We ran DFT (r2SCAN) on Ta6WMo in I4/mmm and found that its unit-cell parameter a is 4.600 Å and its lattice constant c is 13.14 Å.
We ran hybrid DFT (HSE06) on KAg3CdC6N6 in P312 and found that its unit-cell parameter a is 7.199 Å and its lattice constant c is 8.211 Å.
We ran DFT (PBEsol) on a Co_Pt center in La2PtPd5 in Pbam (1 in 4) and found that its unit-cell parameter a is 5.865 Å, its unit cell dimension b is 11.73 Å, its lattice constant c is 4.151 Å, its average distance from the dopant site to its 12 nearest neighbors is 2.905 Å and its change in average atomic volume is -0.457 %.
We ran DFT (r2SCAN) on MgPtPd4 in Cmmm and found that its unit-cell parameter a is 3.921 Å, its unit cell dimension b is 11.71 Å and its lattice constant c is 3.936 Å.